Simulation summary

Al(C$_{2}$H$_{5}$)$_{2}$F* decomposition to Al(C$_{2}$H$_{5}$)F* + C$_{2}$H$_{5}$* on an Al-terminated γ-TiAl(110) slab by harmonic transition-state theory on rev-vdW-DF2 (remark: this method missed its lab check on barriers) => log10 of the rate constant of the forward reaction in s⁻¹ at 200 °C 12.2, log10 of the rate constant of the forward reaction in s⁻¹ at 300 °C 12.3, log10 of the rate constant of the forward reaction in s⁻¹ at 400 °C 12.4, log10 of the site-normalized backward rate constant in s⁻¹ at unit coverages, 300 °C 11.4, log10 of the probability of reaction per surface impingement from the gas at 300 °C 0.0
*NH$_{2}$ + *O → *NH + *OH on the mixed Al/Ir-terminated IrAl(110) surface by harmonic transition-state theory on optB88-vdW//rev-vdW-DF2 (remark: the same calculation in rev-vdW-DF2 missed its lab check on barriers) => log10 of the site-normalized forward rate constant in s⁻¹ at unit coverages, 200 °C 2.8, log10 of the site-normalized forward rate constant in s⁻¹ at unit coverages, 300 °C 4.6, log10 of the site-normalized forward rate constant in s⁻¹ at unit coverages, 400 °C 5.8, log10 of the site-normalized backward rate constant in s⁻¹ at unit coverages, 300 °C 5.8
H-transfer step from adsorbed CH$_{3}$NH$_{2}$ to the Cu(111) surface, CH$_{3}$NH$_{2}$* → CH$_{3}$NH* + H* by harmonic transition-state theory on rev-vdW-DF2 (remark: this method missed its lab check on barriers) => log10 of the rate constant of the forward reaction in s⁻¹ at 200 °C -1.8, log10 of the rate constant of the forward reaction in s⁻¹ at 300 °C 0.8, log10 of the rate constant of the forward reaction in s⁻¹ at 400 °C 2.6, log10 of the site-normalized backward rate constant in s⁻¹ at unit coverages, 300 °C 5.4, log10 of the probability of reaction per surface impingement from the gas at 300 °C -8.9
Al(N(CH$_{3}$)$_{2}$)* → Al* + N(CH$_{3}$)$_{2}$* on the Mo(321) surface by harmonic transition-state theory on r²SCAN+rVV10//rev-vdW-DF2 (remark: the same calculation in rev-vdW-DF2 missed its lab check on barriers) => log10 of the rate constant of the forward reaction in s⁻¹ at 200 °C 6.7, log10 of the rate constant of the forward reaction in s⁻¹ at 300 °C 7.9, log10 of the rate constant of the forward reaction in s⁻¹ at 400 °C 8.7, log10 of the site-normalized backward rate constant in s⁻¹ at unit coverages, 300 °C 3.5
reaction AlH2(acac)* → AlH(acac)* + H* on Ru(0001), acac: acetylacetonate by harmonic transition-state theory on RPBE//rev-vdW-DF2 => log10 of the rate constant of the forward reaction in s⁻¹ at 200 °C 12.8, log10 of the rate constant of the forward reaction in s⁻¹ at 300 °C 12.9, log10 of the rate constant of the forward reaction in s⁻¹ at 400 °C 13.0, log10 of the site-normalized backward rate constant in s⁻¹ at unit coverages, 300 °C 12.8, log10 of the probability of reaction per surface impingement from the gas at 300 °C 0.0
HCl_ads → Cl_ads + H_ads step on Si-terminated TiSi$_{2}$(111) with the C54 structure by harmonic transition-state theory on optB88-vdW//rev-vdW-DF2 (remark: the same calculation in rev-vdW-DF2 missed its lab check on barriers) => log10 of the rate constant of the forward reaction in s⁻¹ at 200 °C 10.9, log10 of the rate constant of the forward reaction in s⁻¹ at 300 °C 10.9, log10 of the rate constant of the forward reaction in s⁻¹ at 400 °C 11.0, log10 of the site-normalized backward rate constant in s⁻¹ at unit coverages, 300 °C 3.2, log10 of the probability of reaction per surface impingement from the gas at 300 °C -1.0
reaction Co(tmeda)Cl2* + Al(N(CH3)2)2* → Co(tmeda)Cl* + Al(N(CH3)2)2Cl* on Al/Co-terminated CoAl(110), tmeda: tetramethylethylenediamine by harmonic transition-state theory on r²SCAN+rVV10//rev-vdW-DF2 (remark: the same calculation in rev-vdW-DF2 missed its lab check on barriers; the energy of spin polarization is rev-vdW-DF2's; close to its periodic image, so may depend on the cell's size; may be too high, as its change with spin is borrowed; only an estimate, as no saddle converged; the slab's lower magnetic state isn't used) => log10 of the site-normalized forward rate constant in s⁻¹ at unit coverages, 200 °C 7.5, log10 of the site-normalized forward rate constant in s⁻¹ at unit coverages, 300 °C 8.2, log10 of the site-normalized forward rate constant in s⁻¹ at unit coverages, 400 °C 8.7, log10 of the site-normalized backward rate constant in s⁻¹ at unit coverages, 300 °C 0.3
step from Pt(CH$_{2}$CHCH$_{2}$)* + H* to Pt* + CH$_{3}$CHCH$_{2}$* on the PtSi(011) slab terminated by silicon (axes chosen so that c > a > b) by harmonic transition-state theory on optB88-vdW//rev-vdW-DF2 (remark: the same calculation in rev-vdW-DF2 missed its lab check on barriers; the saddle is mainly another motion than the bond's breaking) => log10 of the site-normalized forward rate constant in s⁻¹ at unit coverages, 200 °C -3.1, log10 of the site-normalized forward rate constant in s⁻¹ at unit coverages, 300 °C -0.2, log10 of the site-normalized forward rate constant in s⁻¹ at unit coverages, 400 °C 1.8, log10 of the site-normalized backward rate constant in s⁻¹ at unit coverages, 300 °C 3.7